First-principles data

[HSE06 on r²SCAN geometries] InGaZnO₄ in the amorphous state, In atom (bonded to 5 O; 3.74 Å from the defect) at interstitial H (charge -1; as a hydroxyl; nearest metals Ga at 2.5 Å, Ga at 2.7 Å, In at 2.7 Å, Zn at 2.7 Å and Ga at 2.8 Å) (remark: such values missed their lab check, which had only other elements; a learned potential made the glass; it may ionize in a larger cell; metals trap two of the electrons, and in HSE06 such forms are almost never as stable as charge +1; includes a lasting rearrangement of the glass; the sign means little, as η is near 1): ¹¹⁵In C_Q = 160 MHz